Simulation summary

Co₃Zn (R3̄m, rhombohedral); SevenNet-l3i5 (machine-learned potential); lowest optical phonon at the zone centre (negative if imaginary): 73.84 cm⁻¹
LaPd₂Sn₂ (C2/m, monoclinic); PBEsol; lowest optical phonon at the zone centre (negative if imaginary): 13.67 cm⁻¹
Ti2Mo2Rh (I4/mmm); PET-OMat-S (machine-learned potential); lowest optical phonon at the zone centre (negative if imaginary): 119.1 cm⁻¹
CaMgNi2In4 (Amm2); PET-OMat-S (machine-learned potential); lowest optical phonon at the zone centre (negative if imaginary): 62.89 cm⁻¹